DFT results

Formula; Space group; Case; Method; Result
AgSc₂AsSe₂; I4̄m2; uniaxially strained by +1% along [100]; DFT (r2SCAN); "energy relative to the unstrained cell 0.254 meV/atom; uniaxial stress, positive in tension 0.295 GPa"
Sr4SiGeO8; F222; +2.25% shear strain between [100] and [001]; DFT (r2SCAN); "energy relative to the unstrained cell 0.661 meV/atom; shear stress 0.606 GPa"